Computed values

According to PBEsol, lattice diffusion of Y in fcc Ir (remark: the same calculation in r2SCAN missed its lab check) has an Arrhenius activation energy for diffusion, including any point-defect formation term of 4.06 eV.
According to RPBE, S diffusion along the Σ19 (331)[1-10] symmetric tilt grain boundary in fcc Cu (remark: the same calculation in r2SCAN missed its lab check) has a diffusion activation energy along [1-10], including any defect formation of 0.39 eV, a diffusion activation energy along [11-6], including any defect formation of 0.84 eV, a minimum activation energy over directions, referenced to bulk diffusion of -0.89 eV and a Q_gb,min − Q_bulk + E_seg of -1.45 eV.
According to PBEsol, Cu migration in bulk Rh (remark: the same calculation in r2SCAN missed its lab check) has an Arrhenius activation energy for diffusion, including any point-defect formation term of 3.78 eV.